Computed values

Task: estimate the r2SCAN meta-GGA result for Mo at the Σ27 (115)[1-10] symmetric tilt grain boundary of fcc Cu (dopant on Cu site, 1.0 dopant atoms/nm²) (remark: may depend on the cell's size; the functionals differ on the solute's moment).
Answer: magnetic moment of the Mo solute 1.08 μB